First-principles data

Task: estimate the r2SCAN+rVV10 result for Y$_2$CuGe$_3$ [Fmmm] (remark: 76% if the elements aren't told apart).
Answer: share of the equilibrium shape on its main form of face 61 %

Q: What does r²SCAN give for Ta$_5$W$_4$ [I4/mmm] (remark: 71% if the elements aren't told apart)?
A: The share of the equilibrium shape on its main form of face is 43.7 %.

Q: What does r²SCAN give for CaAgF$_5$ [P-1]?
A: The share of the equilibrium shape on its main form of face is 22 %.

Q: What does r²SCAN give for Fe$_6$CoGe [R-3m] (remark: 36% if the elements aren't told apart)?
A: The share of the equilibrium shape on its main form of face is 24 %.